## KIrHCl<sub>6</sub> (P1)
r²SCAN+rVV10 results
hole mass (at 17° from a): 2.3 m_e
hole mass (at 16° from [110]): 3.4 m_e
hole mass (at 5° from the normal to the ab plane): 12 m_e

## CaPd<sub>3</sub>As (Imma)
r²SCAN results
nearest neighbours (Pd–As): 2.44 Å
nearest neighbours (Ca–Pd): 2.89 Å

## VRuRhAl (F-43m)
r²SCAN with spin–orbit coupling results
orbital moments (spins along a, Ru): 0.015 μB
orbital moments (spins along a, Rh): -0.012 μB

## Sr<sub>2</sub>Pt<sub>3</sub>InSn<sub>4</sub> (P-4m2)
r²SCAN results
unscreened plasma energy of free electrons: 4.82 eV
least unscreened plasma energy over polarisations: 3.92 eV
lowest plasmon: 12.47 eV
plasmonic quality −ε1/ε2 at 633 nm: 0.04
sunlight absorbed by an opaque piece: 41 %
daylight through a 10 nm film: 30 %